Calculated properties

SevenNet-l3i5 (machine-learned potential) run on tetragonal CoRh2Sb (I4/mmm, No. 139) (remark: without LO-TO splitting) finished: highest zone-center phonon frequency = 183 cm-1
rigid-ion Morse (force field) run on rhombohedral Ca3SiO5, -1.2% biaxial strain in the (10-10) plane (remark: without LO-TO splitting) finished: highest zone-center phonon frequency = 988 cm-1
HSE06 run on hexagonal TiS (P-6m2, No. 187), +0.75% shear strain between [1-100] and [0001] (remark: without LO-TO splitting) finished: highest zone-center phonon frequency = 397 cm-1
PBEsol run on tetragonal Ni2CoIrSi2 (P4mm, No. 99) (remark: without LO-TO splitting) finished: highest zone-center phonon frequency = 481 cm-1